First-principles data

r2SCAN+rVV10 predicts that the (11-20) surface plane of ordered Mg0.5Zn0.5O in P3m1, trigonal (8.2 Å film) has an electron affinity of 3.28 eV.

HSE06@PBE gives a sheet of rhombohedral S2W (1 layer) an electron affinity of 3.41 eV.

LDA predicts that the (11-20) surface plane of CuPt-type GaAs0.5Sb0.5 (8.3 Å film) has an electron affinity of 4.24 eV.

PBE+D3 predicts that the (11-20) surface plane of C2GePb3 in P3m1, trigonal (4.0 Å film) has an electron affinity of 4.04 eV.

PBE0@PBE gives the (0001) surface of alpha-Ga2O3 in R-3c (9.0 Å film) an electron affinity of 3.21 eV. When Ga2O3 (C2/m) is measured, the electron affinity is 4 eV (approximate).

PBE gives a sheet of Sb2Te3 an electron affinity of 4.35 eV.

PBEsol predicts that the (0001) surface of corundum-type In2O3 in R-3c (19.3 Å film) has an electron affinity of 5.24 eV. In the lab, In2O3 (Ia-3) shows an electron affinity of 4.5 eV.

PBE gives the (001) surface plane of galena (PbS) in Fm-3m, cubic (14.8 Å film) an electron affinity of 3.47 eV. As measured, PbS (Fm-3m) has an electron affinity of 4.6 eV (300 K).

PBE gives the (10-10) surface plane of ordered Cs0.5Rb0.5Cl in P-3m1, trigonal (4.0 Å film) an electron affinity of 1.53 eV.

HSE06 predicts that a sheet of AgI-IV (1 layer) has an electron affinity of 3.23 eV.

HSE06@PBE gives a sheet of GaS an electron affinity of 3.50 eV.

PBE0+D3(BJ) predicts that the (100) surface plane of InN4ScY2 in I-4m2, tetragonal (7.2 Å film) has an electron affinity of 1.86 eV.

HSE06@PBE gives the (11-20) surface of CdZn2Te3 in P3m1 (6.7 Å film) an electron affinity of 3.42 eV.

PBEsol predicts that the (11-20) surface plane of PbSeSnTe in R3m, rhombohedral (8.7 Å film) has an electron affinity of 3.90 eV.

LDA gives the (10-10) surface plane of wurtzite MgO (8.6 Å film) an electron affinity of 2.78 eV. In the lab, MgO (Fm-3m) shows an electron affinity of 1 eV.

HSE06 gives a sheet of GaSe an electron affinity of 3.18 eV.